{"compound": "fragmentation of adsorbed CHNH2 into NH2 and CH adspecies on Si-terminated TiSi2(111), Strukturbericht C54", "method": "r2SCAN+rVV10//rev-vdW-DF2", "remark": "not checked against measurements", "reaction energy at infinite separation of the adsorbed species [eV]": -0.97}
{"compound": "SiN:H (amorphous, H content 20 at.%, model Si44N62H26)", "system": "reaction Si-H + H2 → Si-H + H2 of one molecule with one Si-H bond, at one 1.47 Å bond picked for a low product, with the attacked Si bonded to 1 H and 3 N, and the leaving H to 1 Si", "method": "r2SCAN+rVV10", "remark": "not checked against measurements; the glass is a bond-switching model", "reactant complex energy with respect to the isolated molecule and the empty glass [eV]": -0.14}
{"compound": "pristine Cu(100)", "system": "ordered monolayer of the amine C18H39N (R-NH2 → RNH2*, R = octadecyl)", "method": "optB88-vdW on rev-vdW-DF2 geometries", "remark": "not checked against measurements; a small difference, which magnifies errors", "reaction energy ΔE_r per molecule inserted into the monolayer (from 3.94 to 4.51 molecules/nm², negative if downhill) [eV]": -2.2}
{"compound": "amorphous oxide with a metal composition of In:Ga:Zn = 2:3:1", "system": "O atom (bonded to 3 Ga; 3.09 Å from the defect) at interstitial H (charge -1; as H on metal; nearest metals Ga at 1.8 Å, In at 2.0 Å, Ga at 2.8 Å, Ga at 3.0 Å and Ga at 3.2 Å)", "method": "r2SCAN", "remark": "not checked against measurements; a learned potential made the glass; usually not the lowest form at this charge; without the cell's charged background, about 0.2 eV higher per unit of positive charge; with the core hole its sign may differ", "O 1s XPS binding energy shift (initial-state approximation) referenced to the mean of all O sites in the defect-free film [eV]": 0.02, "O 1s binding energy shift in the initial-state approximation, relative to the same atom without the defect [eV]": -0.20}
{"compound": "silicon vacancy close to the Si(110)/SiO2 interface", "system": "2.9 Å into the Si from interface 1, at a site bonded to 4 Si", "method": "HSE06", "remark": "one site in one model; a nearby site is lower; a lower state of another sort isn't counted; this method missed its lab check", "thermodynamic transition level ε(-1/-2) relative to the Si valence band maximum [eV]": 1.04, "E_C − E_t (-1/-2, Si) [eV]": 0.09, "E_t − E_v (-1/-2), a-SiO2 [eV]": 4.58, "(-1/-2) charge transition level below the CBM of amorphous SiO2 [eV]": 2.89}
{"compound": "the gas-phase reaction PEt3 → PHEt2 + C2H4", "method": "ωB97M(2)//PBE0-D3(BJ)", "remark": "not checked against measurements", "reaction enthalpy at 298 K [kJ/mol]": 117.1}
{"compound": "bixbyite diindium trioxide", "space_group": "Ia-3", "system": "nearest-neighbor H_{i}–N_{O} pair, charge +1, spin 1/2, about C1 symmetry, nucleus: O with 4 In at 2.15 to 2.23 Å, 2.82 Å from the atom with the most spin", "method": "PBEsol on HSE06 geometries", "remark": "this charge is never the stable one", "isotropic part of the ¹⁷O hyperfine tensor [MHz]": -9.25, "¹⁷O dipolar hyperfine coupling T (A∥ = a_iso + 2T) [MHz]": -11.7, "oxygen-17 quadrupole coupling constant (QCC) [MHz]": 0.74, "net spin within the atom's Voronoi cell [electrons]": 0.070}
{"compound": "S substituting for Mo at the metastable form of the coincidence interface of tetragonal MoSi2(110) with O-terminated α-quartz SiO2(0001)", "system": "one solute atom per 1.59 nm², matched at 9:7 surface cells, rotated by 19°, SiO2 strained by 4.4% and 4%", "method": "PBEsol", "remark": "not checked against measurements; an idealized interface, with no sites tried inside the SiO2; the partner has distorted; the clean interface may be only metastable; the solute relaxes over 1 Å off that site", "min E_seg vs. substitutional solute in bulk MoSi2 (E_seg < 0: segregation favored) [eV]": -6.10}
{"compound": "[MnCl4(H2O)2]⁻ anion in water", "system": "octahedral, quintet", "method": "B3LYP-D4/C-PCM with no outer waters", "O–H distance for the bond involving the most positive hydrogen atom [Å]": 0.971, "zero-point energy correction [kJ/mol]": 138.5, "manganese coordination number (CN)": 6}
{"compound": "gas-phase reaction Ti(C5Me5)I3 → Ti(C5Me5)I2 + I", "method": "a collision-limit estimate on ωB97M-V//PBE0-D3(BJ)", "remark": "not checked against measurements; the functionals disagree widely", "log10 of the upper-bound first-order rate constant (s⁻¹) in the high-pressure limit at 200 °C": -3.1, "log10 of the upper-bound first-order rate constant (s⁻¹) in the high-pressure limit at 300 °C": 0.5, "log10 of the upper-bound first-order rate constant (s⁻¹) in the high-pressure limit at 400 °C": 3.0}
{"compound": "monoclinic gallium sesquioxide", "system": "Fe_{i}, charge +1, 3 unpaired electrons, no free-carrier scattering, 1e20 defects/cm³, axes b < c < a", "method": "PBEsol (partly with r2SCAN force constants) + T-matrix and Boltzmann transport", "remark": "the same calculation in r2SCAN missed its lab check on dopants that give free carriers; the defect's scattering is probably a little low; leaves out scattering by the defect's spin or reorientation; rough, as an atom is too loosely held to be harmonic", "lattice contribution to the thermal conductivity parallel to a at room temperature [W/(m K)]": 9.70, "phonon thermal conductivity in the b direction at room temperature [W/(m K)]": 16.0, "lattice thermal conductivity κ_L along c* at room temperature [W/(m K)]": 12.7}
{"compound": "gaseous CHBrI2⁺", "system": "doublet, rearranged, cation of: bromodiiodomethane", "method": "ωB97X-D3(BJ)", "distance between the carbon and hydrogen atoms [Å]": 1.084, "distance between the carbon and bromine atoms [Å]": 1.871, "minimum C-I distance [Å]": 2.119}
{"compound": "interstitial oxygen in amorphous indium gallium zinc oxide (In:Ga:Zn = 3:1:1)", "system": "at a site where it rests at charge 0 as a peroxide ion, with O bonded to Zn at 2.01 Å, Zn at 2.01 Å, Zn at 2.09 Å, and O bonded to Zn at 1.95 Å, In at 2.42 Å, Zn at 2.46 Å, Fermi level at the conduction band minimum, against ½O2", "method": "r2SCAN", "remark": "a learned potential made the glass; not checked against measurements, and a related check on crystals missed; a single hole may be bound too weakly; one site in one model", "defect formation energy E^f[X^q] for q = -1 [eV]": 0.32}
{"compound": "gaseous Ta(tBu)Cl4", "system": "name: (tert-butyl)tetrachlorotantalum", "method": "ωB97M-V//ωB97X-D3(BJ)", "cation energy change on optimisation from the neutral molecule's geometry [eV]": -1.83, "ΔE_relax (anion, neutral geometry → anion geometry) [eV]": -0.32}
{"compound": "rhombohedral yttrium oxide fluoride", "system": "As_{i}", "method": "DD-RSH-CAM", "remark": "a lower state may be missing; the guest may have taken a host atom's site; an unsure finite-size correction; the host's gap may be too wide; this method missed its lab check", "transition level ε(5+/3+) measured from the VBM [eV]": 2.77, "transition level ε(5+/3+) measured down from the CBM [eV]": 5.75}
{"compound": "Hf0.5Zr0.5O2:Zn (3.12 cat%) in the monoclinic P21/c phase with compensating V_O on 1.56% of sites", "system": "clamped to the polar phase's (001) plane at 0% biaxial strain, in its own lowest orientation, one quasi-random Zr16Hf15ZnO63 cell", "method": "LDA", "remark": "not checked against measurements", "average low-frequency dielectric constant at constant strain": 18.3, "static permittivity normal to the film at fixed strain, with its long axis along the film's normal and its twofold axis in the film's plane": 15.4, "ε_∞ (mean)": 5.12, "lowest principal static dielectric constant at constant strain": 15.1, "intermediate principal value of the clamped static dielectric tensor": 19.5, "largest eigenvalue of the static dielectric tensor at fixed strain": 20.3}
{"compound": "elemental silicon", "system": "Cu_{i}, in the lowest form on its migration path", "method": "PBEsol", "remark": "the same calculation in r2SCAN missed its lab check", "principal value of the isotropic elastic dipole tensor, P, for q = +1 and E_F = E_VBM (positive = expansive) [eV]": 3.1}
{"compound": "amorphous In-Zn oxide (In:Zn = 1:5)", "system": "O atom (bonded to 1 In and 3 Zn; 2.91 Å from the defect) at interstitial H (charge -1; as H on metal; nearest metals Zn at 1.6 Å, Zn at 1.7 Å, Zn at 2.4 Å, Zn at 2.6 Å and Zn at 3.1 Å)", "method": "HSE06 on r2SCAN geometries", "remark": "such values missed their lab check; a learned potential made the glass; usually not the lowest form at this charge", "electric quadrupole coupling constant C_Q of the O-17 nucleus [MHz]": -2.83}
{"compound": "fourth intermediate in the aqueous cleavage of the Si-N bond of SiF3-N(SiH3)2 (a cluster model of silicon nitride) by H2SO4", "system": "3 further explicit waters, etchant at 1 mol/L, its parts already together, associative path; at this point: adduct", "method": "B3LYP-D4/C-PCM", "Si–N distance to the leaving group [Å]": 1.977}
{"compound": "copper dialuminide", "space_group": "I4/mcm", "system": "Al_Cu–V_Cu defect complex", "method": "RPBE + transition-state theory with r2SCAN vibrations", "remark": "the same calculation in r2SCAN missed its lab check on diffusion in compounds", "lg D of the migrating defect in the [001] direction (c axis), D in cm² s⁻¹, 300 °C": -8.9}
{"compound": "silicon-doped tetragonal-phase HfO2 (P42/nmc), doping level 12.5% of cation sites", "system": "stress-free, one quasi-random Hf28Si4O64 cell", "method": "r2SCAN+rVV10", "remark": "the tetragonal cell is distorted, and is tetragonal only on average", "calculated density [g/cm³]": 9.708}
{"compound": "EI fragmentation of gaseous Ni(OH) to Ni⁺ (Ni(OH) + e⁻ → Ni⁺ + OH + 2e⁻)", "method": "r2SCAN-D4//ωB97X-D3(BJ)", "remark": "not checked against measurements; the double hybrid and the other functionals disagree", "thermochemical threshold E_th(0 K) [eV]": 11.70}
{"compound": "the gas-phase reaction TiCl4 + NH3 → TiCl3(NH2) + HCl", "method": "PBE0-D3(BJ)", "remark": "not checked against measurements; the barrier from the reactants' complex may be much higher", "apparent enthalpy barrier of the single step at 298 K, relative to infinitely separated reactants [kJ/mol]": 69.1, "ΔS_act at 298 K, 1 bar (one step, reactants at infinite separation) [J/(mol K)]": -130}
{"compound": "polar orthorhombic (Pca21) HfO2 with Gd on 6.25% of the cation sites, Ti on 3.12% of the cation sites and compensating vacancies on 1.56% of the O sites", "system": "stress-free, one quasi-random Hf29Gd2TiO63 cell, uniform polarization reversal with oxygen crossing the cation planes, through Pbcm", "method": "r2SCAN", "remark": "the same calculation in r2SCAN+rVV10 missed its lab check; real films switch at far lower fields", "intrinsic E_c from the steepest slope of the path (forward) [MV/cm]": 17.2, "intrinsic coercive field from the maximum slope of the switching path, backward [MV/cm]": 19.7}